Computed values

OH-terminated amorphous Al2O3 (7.2 OH nm⁻²), reaction O-[C3H9Si]* + MoO2(acac)2 → O-MoO(acac)2(O[C3H9Si])* (MoO2(acac)2 = bis(acetylacetonato)dioxomolybdenum) at a full inhibitor layer of (dimethylamino)trimethylsilane (bound by SiMe3(NMe2) + H* → SiC3H9* + C2H7N; 2.7 per nm²), less one molecule per cell,, at a gas pressure of 10 Pa, in a 1.11 nm² simulation cell
functional: transition-state theory on optB88-vdW//r²SCAN+rVV10
remark: not checked against measurements; an unconfirmed saddle; crowded by its periodic images; one patch of a glass that a learned potential made; the slab has a lower form; with estimated vibrations
log10[k(250 °C)/s⁻¹] for the adsorbed precursor state reacting: -11.5

bare Mo(110), reaction [C6H5N]H* + Mo(MeCp)(CO)2(NO) → [C6H5N]Mo(CO)2(NO)* + MeCpH (Mo(MeCp)(CO)2(NO) = dicarbonyl(methylcyclopentadienyl)(nitrosyl)molybdenum) at a full inhibitor layer of aniline (bound by aniline → C6H6N* + ½ H2; 2.6 per nm²), 1.54 nm² cell, gas at 10 Pa
functional: transition-state theory on optB88-vdW//r²SCAN+rVV10
remark: not checked against measurements; an upper limit; from a constrained structure, not a true saddle; the true top may be higher; with estimated vibrations
log10[k(250 °C)/s⁻¹] for the adsorbed precursor state reacting: -14.6

amorphous HfO2 with 6.7 F per nm², reaction [C6H7N]* + HfCl4 → [C6H7N]·HfCl4 at a full inhibitor layer of aniline (bound by aniline → aniline*; 3.3 per nm²), less one molecule per cell,, 1.19 nm² cell, gas at 10 Pa
functional: transition-state theory on HSE06-D3(BJ)//r²SCAN+rVV10
remark: not checked against measurements; one patch of a glass that a learned potential made; the slab has a lower form; with estimated vibrations
log10[k(250 °C)/s⁻¹] for the adsorbed precursor state reacting: 0.2

monoclinic ZrO2(-111), hydroxylated (4.5 bridging OH per nm²), reaction O-H* + MoCl5 → O-MoCl4* + HCl at a full inhibitor layer of butanal (bound by butanal + H* → C4H9O*; 3.0 per nm²), less one molecule per cell,, at a gas pressure of 10 Pa, in a 1.33 nm² simulation cell
functional: transition-state theory on optB88-vdW//r²SCAN+rVV10
remark: not checked against measurements; with estimated vibrations
log10[k(400 °C)/s⁻¹] for the adsorbed precursor state reacting: 8.6

bare TiN(100) surface, reaction [C4H10Si]H* + MoO2Cl2 → [C4H10Si]MoO2Cl* + HCl at a full inhibitor layer of butylsilane (bound by SiH3(nBu) → SiC4H11* + ½ H2; 5.6 per nm²), at a gas pressure of 10 Pa, in a 1.78 nm² simulation cell
functional: transition-state theory on optB88-vdW//r²SCAN+rVV10
remark: not checked against measurements; from a constrained structure, not a true saddle; the reference layer relaxed to a lower form; the top may be a constrained point on the way into the layer; with estimated vibrations
log10[k(400 °C)/s⁻¹] for the adsorbed precursor state reacting: -11.3

a-TiO2 at 4.1 OH nm⁻² with surface-bound O-Ru(EtCp)* from the Ru(EtCp)(pyrrolyl) + O-H* ligand-exchange step with pyrrole elimination, reaction Ru(EtCp)* + H2 → RuH(EtCp)* + H* (with that H on an atom that held the fragment), at a gas pressure of 10 Pa, in a 1.46 nm² simulation cell
functional: transition-state theory on rev-vdW-DF2//r²SCAN+rVV10
remark: not checked against measurements; one patch of a glass that a learned potential made; with estimated vibrations
log10[k(250 °C)/s⁻¹] for the adsorbed precursor state reacting: 2.9

bare Cu(111) slab, reaction [C5H7O2]* + Ru(tmm)(CO)3 → [C5H7O2]Ru(tmm)(CO)2* + CO (Ru(tmm)(CO)3 = tricarbonyl(trimethylenemethane)ruthenium) at a full inhibitor layer of acetylacetone (enol) (bound by Hacac → C5H7O2* + ½ H2; 2.7 per nm²), at a gas pressure of 10 Pa, in a 1.48 nm² simulation cell
functional: transition-state theory on rev-vdW-DF2//r²SCAN+rVV10
remark: not checked against measurements; from a constrained structure, not a true saddle; with estimated vibrations
log10[k(250 °C)/s⁻¹] for the adsorbed precursor state reacting: -6.6

wurtzite-phase ZnO(0001) hydroxylated to a coverage of 5.6 bridge-bonded OH per nm², reaction O-H* + HfCl4 → O-HfCl3* + HCl at a full inhibitor layer of (dimethylamino)trimethylsilane (bound by SiMe3(NMe2) + H* → SiC3H9* + C2H7N; 2.8 per nm²), at a gas pressure of 10 Pa, in a 1.44 nm² simulation cell
functional: transition-state theory on rev-vdW-DF2//r²SCAN+rVV10
remark: not checked against measurements; a surface atom is drawn up, over an unknown barrier; from a constrained structure, not a true saddle; other bonds change too; the polar slab has an unscreened field; the top may be a constrained point on the way into the layer; with estimated vibrations
log10[k(250 °C)/s⁻¹] for the adsorbed precursor state reacting: 4.6

Si0.5Ge0.5(100)-(2×1) with the dangling bond of each dimer atom saturated by one H, reaction Si-H* + HfCp(NMe2)3 → Si-NMe2* + HfH(C5H5)(NMe2)2 (HfCp(NMe2)3 = (cyclopentadienyl)tris(dimethylamido)hafnium), at a gas pressure of 10 Pa, in a 1.22 nm² simulation cell
functional: transition-state theory on rev-vdW-DF2//r²SCAN+rVV10
remark: this method missed its lab check on sticking probabilities; one random arrangement of the alloy; with estimated vibrations
log10[k(250 °C)/s⁻¹] for the adsorbed precursor state reacting: 3.4

H-passivated Si(100)-2×1 with each dimer atom bonded to one H, reaction Si-H* + Hf(OiPr)4 → Si-Hf(OiPr)3* + iPrOH (Hf(OiPr)4 = tetraisopropoxohafnium), at a gas pressure of 10 Pa, in a 2.36 nm² simulation cell
functional: transition-state theory on HSE06-D3(BJ)//r²SCAN+rVV10
remark: r2SCAN+rVV10 missed its lab check on sticking probabilities; with estimated vibrations
log10[k(250 °C)/s⁻¹] for the adsorbed precursor state reacting: 2.7

4H-SiC(0001) slab with every top-layer silicon atom terminated by one OH group, reaction O-H* + Hf(MeCp)2Me(OMe) → O-Hf(MeCp)2Me* + MeOH (Hf(MeCp)2Me(OMe) = methoxo(methyl)bis(methylcyclopentadienyl)hafnium), at a gas pressure of 10 Pa, in a 0.98 nm² simulation cell
functional: transition-state theory on rev-vdW-DF2//r²SCAN+rVV10
remark: this method missed its lab check on sticking probabilities; on the hexagonally stacked one of this polytype's two terraces; with estimated vibrations
log10[k(250 °C)/s⁻¹] for the adsorbed precursor state reacting: -5.8

bare Ru(0001) slab, reaction Ru(acac)2(CO)2 → Ru(acac)2(CO)* + CO* (Ru(acac)2(CO)2 = bis(acetylacetonato)dicarbonylruthenium) at a full inhibitor layer of acetic acid (bound by AcOH → C2H3O2* + ½ H2; 7.6 per nm²), at a gas pressure of 10 Pa, in a 1.57 nm² simulation cell
functional: transition-state theory on rev-vdW-DF2//r²SCAN+rVV10
remark: not checked against measurements; from a constrained structure, not a true saddle; its electronic state is in doubt; the inhibitors move aside, over an unknown barrier; with estimated vibrations
log10[k(250 °C)/s⁻¹] for the adsorbed precursor state reacting: -47.7

hydroxylated hexagonal La2O3(0001), with 10.0 OH per nm², reaction [C6H6N]* + HfCl4 → Cl* + [C6H6N]HfCl3 at a full inhibitor layer of aniline (bound by aniline + OH* → C6H6N* + H2O; 3.3 per nm²), less one molecule per cell,, 1.20 nm² cell, gas at 10 Pa
functional: transition-state theory on optB88-vdW//r²SCAN+rVV10
remark: not checked against measurements; from a constrained structure, not a true saddle; the constraint may raise the top; the products lie above the transition state; the slab has a lower form; the surface has many forms, and lower ones may exist; with estimated vibrations
log10[k(250 °C)/s⁻¹] for the adsorbed precursor state reacting: 7.4

bare Co(0001), reaction HfCpCl3 → HfCl3* + C5H5* (HfCpCl3 = trichloro(cyclopentadienyl)hafnium), 0.84 nm² cell, gas at 10 Pa
functional: transition-state theory on optB88-vdW//r²SCAN+rVV10
remark: r2SCAN+rVV10 missed its lab check on sticking probabilities; from a constrained structure, not a true saddle; with estimated vibrations
log10[k(250 °C)/s⁻¹] for the adsorbed precursor state reacting: 5.6

bare W(110) slab, reaction Zr(NMe2)4 → C8H23N4Zr* + H* (by C-H scission; Zr(NMe2)4 = tetrakis(dimethylamido)zirconium) at a full inhibitor layer of aniline (bound by aniline → C6H6N* + ½ H2; 2.7 per nm²), at a gas pressure of 10 Pa, in a 1.48 nm² simulation cell
functional: transition-state theory on optB88-vdW//r²SCAN+rVV10
remark: not checked against measurements; an unconfirmed saddle; with estimated vibrations
log10[k(250 °C)/s⁻¹] for the adsorbed precursor state reacting: -2.2

amorphous MoO3 with 4.1 × 10¹⁴ OH/cm² (model of Mo native oxide), reaction O-H* + Hf(NMe2)4 → O-Hf(NMe2)3* + HNMe2 (Hf(NMe2)4 = tetrakis(dimethylamido)hafnium) at a full inhibitor layer of 3-hexyne (bound by hexyne + H* → C6H11*; 2.7 per nm²), less one molecule per cell,, at a gas pressure of 10 Pa, in a 1.46 nm² simulation cell
functional: transition-state theory on optB88-vdW//r²SCAN+rVV10
remark: not checked against measurements; a surface atom is drawn up, over an unknown barrier; from a constrained structure, not a true saddle; one patch of a glass that a learned potential made; with estimated vibrations
log10[k(250 °C)/s⁻¹] for the adsorbed precursor state reacting: 12.7
log10 kr (reverse reaction, kr in s⁻¹) at 250 °C: 7.0
log10 of the reactive sticking coefficient at 250 °C: 0.0

α-cristobalite SiO2(101) with 4.9 Q³ silanols per nm², reaction Mo(PhEt)2 → Mo(PhEt)* + PhEt (Mo(PhEt)2 = bis(ethylbenzene)molybdenum), at a gas pressure of 10 Pa, in a 1.63 nm² simulation cell
functional: transition-state theory on ωB97M-V//r²SCAN+rVV10
remark: r2SCAN+rVV10 missed its lab check on sticking probabilities; a lower path may exist; the products lie above the transition state
log10[k(250 °C)/s⁻¹] for the adsorbed precursor state reacting: -12.6

bare NiAl(110) surface, reaction MoOCl4 → MoOCl3* + Cl*, at a gas pressure of 10 Pa, in a 0.92 nm² simulation cell
functional: transition-state theory on optB88-vdW//r²SCAN+rVV10
remark: r2SCAN+rVV10 missed its lab check on sticking probabilities
log10[k(250 °C)/s⁻¹] for the adsorbed precursor state reacting: 11.6

Co native oxide surface model: wurtzite CoO(0001), 5.7 OH/nm², all bridging, reaction Ru(tmm)(CO)3 → C7H5O3Ru* + H* (by C-H scission, and then H2O leaves to the gas; Ru(tmm)(CO)3 = tricarbonyl(trimethylenemethane)ruthenium) at a full inhibitor layer of butylphosphonic acid (bound by BuPO3H2 → PC4H10O3* + H*; 2.8 per nm²), less one molecule per cell,, at a gas pressure of 10 Pa, in a 1.40 nm² simulation cell
functional: transition-state theory on HSE06-D3(BJ)//r²SCAN+rVV10
remark: not checked against measurements; from a constrained structure, not a true saddle; the highest top is that of the by-product's leaving; the true top may be higher; with estimated vibrations
log10[k(250 °C)/s⁻¹] for the adsorbed precursor state reacting: -5.0

beta-Si3N4 (0001) with 6.0 OH and 6.0 NH groups per nm², reaction O-H* + Ru(EtCp)(dmpd) → O-Ru(dmpd)* + EtCpH (Ru(EtCp)(dmpd) = (2,4-dimethylpentadienyl)(ethylcyclopentadienyl)ruthenium), at a gas pressure of 10 Pa, in a 1.50 nm² simulation cell
functional: transition-state theory on ωB97M-V//r²SCAN+rVV10
remark: r2SCAN+rVV10 missed its lab check on sticking probabilities; the slab has a lower form
log10[k(250 °C)/s⁻¹] for the adsorbed precursor state reacting: -6.3

OH-terminated amorphous InGaZnO4 (6.9 OH nm⁻²), reaction [C6H5N]H* + Ru(EtCp)2 → [C6H5N]Ru(EtCp)* + EtCpH (Ru(EtCp)2 = bis(ethylcyclopentadienyl)ruthenium) at a full inhibitor layer of aniline (bound by aniline + OH* → C6H6N* + H2O; 4.3 per nm²), at a gas pressure of 10 Pa, in a 1.16 nm² simulation cell
functional: transition-state theory on rev-vdW-DF2//r²SCAN+rVV10
remark: not checked against measurements; from a constrained structure, not a true saddle; its electronic state is in doubt; one patch of a glass that a learned potential made; the slab has a lower form; with estimated vibrations
log10[k(250 °C)/s⁻¹] for the adsorbed precursor state reacting: -45.6